When PtCu₂ (P3̄m1) is calculated with HSE06, the calculated band-gap energy is 0.0 eV.

We ran r2SCAN-L on Au₃Ge₂ (P1̄) and found that its calculated band-gap energy is 0.0 eV.